Simulation summary

Crystal, Symmetry, System, Theory, Remark, Substitution energy [eV]
tetragonal CuAuO₂, I4₁22, "Cd on the Au site, substituted fraction x = 1/8", LDA, doubtful: it includes the strain energy of another functional's geometry, -1.88
tetragonal IrIn₈O₈, I4/mmm, "Ge on the In site (site 2 of 2), substituted fraction x = 1/16", MACE-MPA-0 (machine-learned potential), -, 0.60
trigonal TiV₈Mo₃, P3m1, "Nb on the vanadium site (site 1 of 4), substituted fraction x = 1/24", PBEsol, -, 0.60
tetragonal HfZrCN, P4mm, "Nb on the Zr site (next to 2 C and 4 N), substituted fraction x = 1/12", PBEsol, -, 1.29
cubic Ir₃Sn₇, Im-3m, "Fe on the Ir site, substituted fraction x = 1/12", SevenNet-0 (machine-learned potential), -, 0.88
cubic Cr₂₃C₆, Fm-3m, "Cl on the C site, substituted fraction x = 1/6", r2SCAN, -, 3.50
CdHg3SeTe3, Amm2, "Bi substituting for Hg (next to 1 Se and 3 Te), 1 in 12", vdW-DF2, doubtful: it includes the strain energy of another functional's geometry, 0.33
orthorhombic TiNbW₂N₄, Amm2, "F on the N site (next to 2 Nb, 1 Ti and 3 W), substituted fraction x = 1/12", r2SCAN, -, 1.97
trigonal Mg₃La₃AuIn₂, P31m, "Al on the In site, substituted fraction x = 1/12", HSE06, -, 0.45
orthorhombic In₃Ga₄P₆As, Imm2, "Se on the P site (site 3 of 6), substituted fraction x = 1/12", r2SCAN, -, 0.71
tetragonal Sr₃GeO₅, I4/mcm, "Si on the Ge site, substituted fraction x = 1/4", PBEsol, -, -3.73
monoclinic Ga₃Al₅As₇Sb, Cm, "Hg on the Ga site (site 2 of 3), substituted fraction x = 1/6", r2SCAN, -, 1.80
rhombohedral Ga₄NP₃, R3m, "Sb on the P site (site 2 of 3), substituted fraction x = 1/12", vdW-DF-C09, doubtful: it includes the strain energy of another functional's geometry, 1.50
orthorhombic La₂RuN₃, Immm, "O on the N site (next to 2 Ru), substituted fraction x = 1/15", r2SCAN, -, -3.07
CdZn5S4Te2, P3m1, "Bi substituting for Te (site 1 of 2), 1 in 8", r2SCAN, -, 1.84
antiperovskite Sc₃InN, Pm-3m, "Ge on the In site, substituted fraction x = 1/7", r2SCAN, -, -0.09
orthorhombic Nb₈C₃N₅, Amm2, "Cl on the C site (site 2 of 3), substituted fraction x = 1/6", PET-MAD-S 1.6 (machine-learned potential), -, 1.62
La3Al2O7, I4/mmm, "Sn substituting for Al, 1 in 8", PBEsol, -, 6.89
tetragonal Pt₃Al, P4/mbm, "Y on the Pt site (site 2 of 3), substituted fraction x = 1/24", PET-OMAD-S (machine-learned potential), -, -1.18
monoclinic PbCd₃Se₂Te₂, Cm, "As on the Te site (next to 4 Cd), substituted fraction x = 1/8", r2SCAN+rVV10, -, 1.52
cubic WIrO₆, Fm-3m, "Mo on the W site, substituted fraction x = 1/4", HSE06, "doubtful: the cells may be in different spin or electronic states, so their differences needn't come from the stated change", -0.05
orthorhombic molybdenum diphosphide (MoP₂), Cmc2₁, "Zr on the Mo site, substituted fraction x = 1/12", r2SCAN, -, -0.50
cubic MnRhCoSi, F-43m, "Ni on the Co site, substituted fraction x = 1/8", r2SCAN, -, 0.08
foordite (tin niobate), -, "Ta on the Nb site, substituted fraction x = 1/8", r2SCAN+SOC, doubtful: it includes the strain energy of another functional's geometry, -0.68
orthorhombic Cu₃AsS₄, Pmn2₁, "Sb on the S site (site 2 of 3), substituted fraction x = 1/16", LDA, doubtful: it includes the strain energy of another functional's geometry, 1.75
YZnIn2, P4/mmm, "La substituting for Y, 1 in 8", MACE-MPA-0 (machine-learned potential), -, 0.05
trigonal Cu₂Al₃, P-3m1, "Rh on the Cu site, substituted fraction x = 1/18", r2SCAN+rVV10, -, -2.66
monoclinic SrZnF₅, C2/c, "La on the Sr site, substituted fraction x = 1/4", PET-OMat-S (machine-learned potential), -, -4.94
orthorhombic ZrRhPdAu, Pmmm, "Co on the Pd site, substituted fraction x = 1/8", PET-OMat-S (machine-learned potential), -, 0.89
orthorhombic lanthanum indium oxide, Pnma, "Y on the La site, substituted fraction x = 1/8", PET-OMat-S (machine-learned potential), -, 0.07
orthorhombic LaTaN₂O, Pmc2₁, "Lu on the La site (8-fold site), substituted fraction x = 1/8", MACE-MPA-0+D3(BJ) (machine-learned potential), doubtful, 0.37
enargite-type copper selenophosphate, -, "Pd on the Cu site (site 1 of 2), substituted fraction x = 1/12", HSE06, doubtful: it includes the strain energy of another functional's geometry, 1.00